Calculated properties

YTiGe (space group I4/mmm) was studied in r2SCAN+rVV10, where its magnetic moment equals 0.60 μB per atom.
Within r²SCAN, Au3InSbBi (space group P21/m) is found to have a density of states within about 0.4 eV of the Fermi level of 0.406 states/eV per atom.
Within GGA-PBEsol, Cd2HgS3 (space group Cmc21) is found to have a shear modulus (Hill average) of 16.82 GPa, a Young's modulus (Hill average) of 46.20 GPa, a Poisson's ratio (Hill average) of 0.373, a longitudinal speed of sound in a polycrystal of 3.790 km/s, a transverse speed of sound in a polycrystal of 1.704 km/s and an elastic Debye temperature of 195.9 K.
A 2D slab of GeGaSbSe (space group P3m1) (2L) was studied in HSE06+D3, where its computed smallest direct gap equals 1.132 eV and its hole mass (harmonic mean over directions) equals 0.147 m_e.
Ti3AuAl2 (space group P4/mmm) was studied in MACE-MPA-0 (machine-learned potential), where its volume equals 16.5 Å³ per atom.
CsLiZrF6(11-20) surface (space group P312) (5.5 Å thick film) was studied in LDA, where its ionization energy equals 9.01 eV.
Substitutional aluminum on the indium site (site 2 of 4) in Ba2In5Ga3 (space group C222) (substituted fraction x = 1/15) was studied in vdW-DF2, where its density of states within about 0.4 eV of the Fermi level equals 0.321 states/eV per atom.
Within HSE, Mg2PbSiP4 (space group I-4) is found to have a shear modulus (Hill average) of 31.78 GPa, a Young's modulus (Hill average) of 82.29 GPa, an energy of mixing from MgSiP2 and MgPbP2 in the I-42d structure of 5.099 meV/atom, a Poisson's ratio (Hill average) of 0.295, a longitudinal speed of sound in a polycrystal of 5.488 km/s and a transverse speed of sound in a polycrystal of 2.961 km/s.
A15 Ta3Au (space group Pm-3n) was studied in v2-sregTM, where its density of states within about 0.4 eV of the Fermi level equals 1.117 states/eV per atom.
Co2PtNi6 (space group C2/m) was studied in GGA-PBEsol, where its computed band gap equals 0.00 eV.
Within SevenNet-0 (machine-learned potential), BaIr4Ge6 (space group I-42m) is found to have a formation energy of -0.45 eV per atom.
Within HSE, substitutional tantalum on the tungsten site in WAl5 (space group C2/c) (substituted fraction x = 1/6) (remark: doubtful: it includes the strain energy of another functional's geometry) is found to have a substitution energy of -0.58 eV.
Within HSE, the (11-20) surface of ZnWN2 (space group P63/mmc) (7.2 Å film) is found to have a computed band gap of 0.77 eV.
Within r²SCAN, Pd substituting for Cu (site 3 of 3) in Ti3Cu4Al (space group Pmm2) (1 in 16) is found to have a substitution energy of -0.91 eV.
Within PBEsol+D3(BJ), a neutral missing phosphorus atom (site 1 of 6) in In3Ga2AlP6 (space group Pm) (cell size N_atoms = 24) (remark: doubtful: the moment doesn't fit the electron count, so bands are partly filled on this k-mesh) is found to have a net spin moment of the cell of 0.555 μB and a largest spin moment on one atom of 0.050 μB.
Substitutional lead on the sodium site (site 1 of 2) in Na4TlI5 (space group Immm) (substituted fraction x = 1/12) was studied in HSE, where its computed widest gap near the Fermi level equals 2.469 eV, its computed gap between filled and empty levels equals 0.721 eV, its net spin moment of the cell equals 1 μB and its largest spin moment on one atom equals 0.436 μB.
Within optB86b-vdW, ZrCd3 (space group Pm-3m) (remark: doubtful: it includes the strain energy of another functional's geometry) is found to have a formation energy of -0.13 eV per atom.
Within HSE, defect chalcopyrite HgAl2S4 is found to have a computed widest gap near the Fermi level of 3.139 eV and a computed gap between filled and empty levels of 3.139 eV.
Substitutional platinum on the tantalum site in 1T-TaS2 (substituted fraction x = 1/9) was studied in optB88-vdW, where its density of states within about 0.4 eV of the Fermi level equals 0.461 states/eV per atom.
NbVSn2S6Se2 (space group Cm) was studied in GGA-PBEsol, where its computed band gap equals 0.00 eV.
CoPdGe2Si2(11-20) surface (space group R3m) (4.0 Å thick film) was studied in r²SCAN, where its surface energy equals 1.12 J/m².
Within HSE03, substitutional tellurium on the selenium site in a sheet of Hf2S3Se (substituted fraction x = 1/6) is found to have an ionization energy of 6.43 eV.
Within r²SCAN, Pt4NiAg(110) surface (space group P4/mmm) (5.8 Å thick film) is found to have a density of states within about 0.2 eV of the Fermi level of 1.163 states/eV per atom, a spin polarisation near the Fermi level of -26.55 % and a largest spin moment on one atom of 1.059 μB.
The (100) surface of Cs2NiCl5 (space group I4mm) (7.2 Å film) was studied in r2SCAN+rVV10, where its largest spin moment on one atom equals 0.851 μB.